Simulation summary

Compound, Space group, Method, Intrinsic resistivity at 300 K [uOhm cm]
orthorhombic ZrMo₃B₄, Pmm2, PBEsol, 23.3
Ta2Rh, I4/mcm, r2SCAN, 63.9